## ZnAlPTe (R3m)
PET-OMat-S (machine-learned potential) results
volume: 24.7 A^3/atom

## HgTl2ClF (I-4m2)
LDA results
volume: 26.6 A^3/atom

## In5As3SO2 (Pmm2), -1.6% uniaxial strain parallel to [100]
PET-OMat-S (machine-learned potential) results
volume: 27.1 A^3/atom

## Ti3Mo2 (R-3m), -1% biaxial strain in the (0001) plane
EAM (force field) results
volume: 16.6 A^3/atom

## Ta5Nb3Pt2 (Amm2)
PBEsol results
volume: 17.0 A^3/atom

## SrPb4Se5 (Immm)
HSE06 results
volume: 29.7 A^3/atom

## HfSiS4 (I41/amd)
r2SCAN results
volume: 20.9 A^3/atom

## Hf2RuAu (Fm-3m)
r2SCAN results
volume: 18.2 A^3/atom